First-principles data

wurtzite HgTe [P63mc] by r2SCAN+rVV10 -> interband ε2 (3 eV) 13, interband ε2 (5 eV) 4.2
Sr2Ca2Zn3Si5 [P-6m2] by r2SCAN meta-GGA -> interband ε2 (0.5 eV) 8.4, interband ε2 (0.75 eV) 6.1, interband ε2 (1 eV) 10, interband ε2 (1.25 eV) 16, interband ε2 (1.5 eV) 14, interband ε2 (2 eV) 17
Ag2Al [P21/m] by r2SCAN meta-GGA -> interband ε2 (0.5 eV) 73, interband ε2 (0.75 eV) 48, interband ε2 (1 eV) 40, interband ε2 (1.25 eV) 30, interband ε2 (1.5 eV) 21, interband ε2 (2 eV) 19
CaCo2Ga [P63/mmc] by r2SCAN meta-GGA -> interband ε2 (0.5 eV) 2.0, interband ε2 (0.75 eV) 6.2, interband ε2 (1 eV) 11, interband ε2 (1.25 eV) 21, interband ε2 (1.5 eV) 22, interband ε2 (2 eV) 11
La3Zn4Si2 [C2/m] by r2SCAN meta-GGA -> interband ε2 (0.5 eV) 54, interband ε2 (0.75 eV) 32, interband ε2 (1 eV) 26, interband ε2 (1.25 eV) 18, interband ε2 (1.5 eV) 19, interband ε2 (2 eV) 18
Ca4Ag3Au [Pmm2] by r2SCAN meta-GGA -> interband ε2 (3 eV) 3.5, interband ε2 (5 eV) 3.3
Mg12AgIn3 [P4/mmm] by r2SCAN meta-GGA -> interband ε2 (0.5 eV) 151, interband ε2 (0.75 eV) 60, interband ε2 (1 eV) 51, interband ε2 (1.25 eV) 51, interband ε2 (1.5 eV) 33, interband ε2 (2 eV) 12
CuTiS2 [R3m] by r2SCAN meta-GGA -> interband ε2 (3 eV) 11, interband ε2 (5 eV) 5.8